Calculated properties

r2SCAN run on Mg₂VO₄Cl (space group Pbcm) finished: atomic volume = 14.8 A^3/atom
r2SCAN run on hcp yttrium (0001) (space group P6₃/mmc) finished: γ_surf = 0.98 J/m2
r2SCAN+rVV10 run on MnPdTe₄ (space group C2/m) finished: exfoliation energy = 29.5 meV/Å², exfoliation energy without dispersion correction = 11.42 meV/Å²
r2SCAN+rVV10, against HSE06's band edges run on CdZn₂Se₃ (space group Cc), Cu_Cd finished: acceptor level position above Ev = 1.03 eV, deepest defect energy level (above the VBM or below the CBM, whichever is closer) = 1.03 eV, photon energy ħω_max at the maximum of the defect emission band = 0.85 eV, classical barrier for nonradiative carrier capture = 1.00 eV